| Compound | Symmetry | Case | Functional | Remark | Hf-177 isotropic HFCC [MHz] | Dipolar ¹⁷⁷Hf hyperfine coupling constant T (A∥ = a$_{iso}$ + 2T) [MHz] |
|---|---|---|---|---|---|---|
| monoclinic hafnia | P2$_{1}$/c | fluorine–scandium complex (F$_\text{O}$–Sc$_\text{Hf}$), charge -1, spin 1/2, on the O site with 3 Hf at a mean 2.08 Å, about C1 symmetry, nucleus: Hf with 7 O at 2.04 to 2.24 Å, 3.54 Å from the atom with the most spin | DD-PBE0 on HSE06 geometries | hardly checked against measurements for such a metal; the orbital term is left out, and may be large; the isotropic part lacks core polarization | 11.8 | -0.34 |